Simulation summary

Crystal & Case & Method & Remark & Result \\
\hline
amorphous In-Ga-Zn oxide (In:Ga:Zn = 2:1:1) & random O atom, defect-free & r²SCAN with a full core hole & such values missed their lab check; a learned potential made the glass & O K-edge XAS onset energy averaged over the 5 sites coordinated by 1 In, 1 Ga and 1 Zn (at a cross section of 0.25 Mb, broadened by 1 eV, aligned to the experimental ZnO peak) 531.73 eV; center of gravity of the O K-edge absorption from 528 to 548 eV (mean of 64 sites, 1 eV broadening, energy scale calibrated to the measured ZnO peak) 538.42 eV; O K-edge absorption centroid (528–548 eV, 1 eV broadening, calibrated to the measured ZnO peak, minimum over 64 sites) 537.87 eV; highest of 64 site-resolved oxygen K-edge absorption centroids (taken from 528 to 548 eV, spectra broadened by 1 eV and calibrated to the experimental ZnO peak) 539.04 eV; dispersion (1 s.d.) of oxygen K-edge X-ray absorption centroids across 64 sites 0.24 eV; O K-edge XAS centroid (528–548 eV, 1 eV broadening, calibrated to the measured ZnO peak), averaged over the 7 sites bonded to 2 In and 1 Ga 538.62 eV \\
H-terminated Si$_{0.5}$Ge$_{0.5}$(100)-(2×1) with one H per dimer atom & etch step (*Ge)(*Si)(*SiH)GeH + H(g) → (*Ge)(*SiH)GeH2 + *Si• (H• breaking the Ge-Si back bond, from the Ge side), at a site with one Ge that starts bonded to H at 1.54, Si at 2.40, Si at 2.46 and Ge at 2.44 Å, whose 2.40 Å bond breaks, 1.22 nm² cell & HSE06-D3(BJ)//r²SCAN+rVV10 & not checked against measurements; one random arrangement of the alloy & product energy relative to the separated reactants -0.84 eV \\
Si$_{2}$H$_{6}$ decomposition (Si$_{2}$H$_{6}$* → 2 SiH$_{3}$*) on Co/Si-terminated CoSi(100) predosed with 3.4 CO per nm² & in-plane cell area 1.17 nm² & r²SCAN+rVV10//rev-vdW-DF2 & the same calculation in rev-vdW-DF2 missed its lab check on clean surfaces' barriers; the slab's lower magnetic state isn't used & reverse E$_{a}$ relative to isolated adsorbed products 1.14 eV; TS energy vs. gas-phase reactant -2.09 eV \\
anatase cell of 16 TiO$_{2}$ units in which bismuth replaces 1 of the titanium atoms and fluorine replaces 1 of the oxygen atoms & minimum-energy configuration among those examined, symmetry P1, at zero applied stress & DD-PBE0 on r²SCAN+rVV10 geometries & not checked against measurements; functionals give different space groups & calculated bandgap energy 2.61 eV \\